DFT results

When one H₂S molecule on free-standing nanoporous graphene (one C6 ring removed, 6 pore-edge C atoms replaced by O) is calculated with transition-state theory on r2SCAN+rVV10 (remark: not checked against measurements; rough, by a factor of ten or more; no tunnelling), the common logarithm of the passage rate in s⁻¹ through one opening from gas at 1 bar and 25 °C is -12.7, the log₁₀ of the preexponential factor A in s⁻¹ for crossing the membrane, per opening, from gas at 25 °C and 1 bar is 3.5, the common logarithm of the passage rate in s⁻¹ through one opening from gas at 1 bar and 400 °C is -2.7 and the log₁₀ of the preexponential factor A in s⁻¹ for crossing the membrane, per opening, from gas at 400 °C and 1 bar is 4.5.

We ran r2SCAN on the (Sn_Ga + Mg_Zn) complex in IGZO [P2/m, No. 10] (Ga and Zn ordered in rows, charge +1) (remark: such values missed their lab check) and found that its initial-state ΔBE(O 1s) vs. defect-free crystal (single atom at r = 1.0 Å from defect center) is 0.60 eV, its mean O 1s BE shift vs. defect-free bulk in the initial-state approximation (2 atoms 2.6 Å from the defect centre, lower-valued of 2 groups at this distance) is 0.05 eV, its O 1s BE(defective) − BE(pristine), initial state only, 2-atom mean for the higher-valued of 2 kinds of site at 2.6 Å from the defect centre is 0.78 eV, its initial-state ΔBE(O 1s) vs. defect-free crystal (single atom at r = 2.7 Å from defect center) is 1.01 eV, its initial-state ΔBE(O 1s) vs. defect-free crystal (single atom at r = 2.8 Å from defect center) is 0.40 eV and its initial-state O 1s core-level binding-energy shift relative to the perfect crystal (single atom 3.5 Å from the defect center, lower value of the 2 inequivalent sites at that distance) is -0.03 eV.